wurtzite GaN with Mg on 8.33% of the cation sites and Zr on 8.33% of the cation sites, stress-free, one quasi-random Ga40Mg4Zr4N48 cell by r²SCAN+rVV10 (remark: not checked against measurements) => static relative permittivity ε_r normal to c at constant strain 10.15, static k value along c at fixed strain 12.31
H-terminated Ge(001)-(2×1) except at the reaction site, reaction SnH4(g) → SnH3* + H* (dissociative adsorption) at the two atoms of one dimer (bare Ge and bare Ge), 2.56 nm² surface cell by transition-state theory on HSE06-D3(BJ)//r²SCAN+rVV10 with a ωB97M-V cluster correction (remark: r2SCAN+rVV10 missed its lab check on barriers) => log10 of the gas-surface reaction rate in s⁻¹ per free site at a reactant gas pressure of 1 Torr and 300 °C 4.2, log10 of the gas-surface reaction rate in s⁻¹ per free site at a reactant gas pressure of 1 Torr and 400 °C 3.9, log10 of the gas-surface reaction rate in s⁻¹ per free site at a reactant gas pressure of 1 Torr and 500 °C 3.8, log10 k (s⁻¹) for barrier crossing from the adsorbed state, 300 °C 9.2, log10 k (s⁻¹) for barrier crossing from the adsorbed state, 400 °C 9.7, log10 k (s⁻¹) for barrier crossing from the adsorbed state, 500 °C 10.1
GaN (space group P6₃mc), IDB*-type inversion domain boundary on the (101̄0) plane, free-electron density of 2×10²⁰ /cm³ by r2SCAN meta-GGA => expansion normal to the fault plane 0.045 angstrom
Ru(0001)-(2×2) with 0.25 ML of O in hcp sites, N atom (bonded to 2 C and Zr, and to Ru of the surface; one of 2 alike) of intact adsorbed Zr(NMe2)4, areal coverage of 0.99 per square nanometer by PBEsol ΔSCF on r²SCAN+rVV10 geometries (remark: its lab check passed, but had no case like this) => E_B(N 1s) (E_F = 0, calibrated to one experimental line) 397.75 eV
low-density amorphous structure of InGaZnO₄ at 5.53 grams per cubic centimetre, O atom (bonded to 3 In; 3.74 Å from the defect) at an O vacancy holding one H (charge -1; as H on metal; the missing O was bonded to 1 In, 1 Ga and 2 Zn; nearest metals Zn at 1.9 Å, Ga at 1.9 Å, In at 2.3 Å, Zn at 2.4 Å and Ga at 3.5 Å) by HSE06 on r²SCAN geometries (remark: such values missed their lab check; a learned potential made the glass; it may ionize in a larger cell; metals trap two of the electrons, and in HSE06 such forms are almost never as stable as charge +1) => C_Q (e²qQ/h) of ¹⁷O 5.40 MHz
Ir_1 on W(211) by transition-state theory on PBEsol (remark: the same calculation in r2SCAN+rVV10 missed its lab check on barriers; the search for paths was incomplete; a saddle lies slightly off the traced path) => surface-diffusion hop rate per path, second-lowest-barrier direction, 25 °C 4.2e-16 s⁻¹, surface-diffusion hop rate per path, second-lowest-barrier direction, 100 °C 1.3e-10 s⁻¹, surface-diffusion hop rate per path, second-lowest-barrier direction, 250 °C 0.00026 s⁻¹, surface-diffusion hop rate per path, second-lowest-barrier direction, 400 °C 0.77 s⁻¹
a-Ga₂O₃, Ga atom (bonded to 5 O; 3.42 Å from the defect) at interstitial H (charge -1; as H on metal; nearest metals Ga at 1.7 Å, Ga at 1.8 Å, Ga at 2.6 Å, Ga at 3.2 Å and Ga at 3.4 Å) by r2SCAN meta-GGA (remark: such values missed their lab check; a learned potential made the glass; usually not the lowest form at this charge; the sign means little, as η is near 1) => ⁷¹Ga NMR quadrupolar coupling parameter C_Q 13.5 MHz, EFG tensor asymmetry 0.90
bare TiN(100), reaction C2H3O2* → C2H3O* + O* at a full inhibitor layer of acetic acid (bound by AcOH → C2H3O2* + ½ H2; 5.6 per nm²), 1.78 nm² cell by r²SCAN+rVV10 => Bader charge of the reacting Ti atom at the transition state 1.93 e, Bader charge of the reacting C atom at the transition state 0.69 e, Bader charge of the reacting O atom at the transition state -0.93 e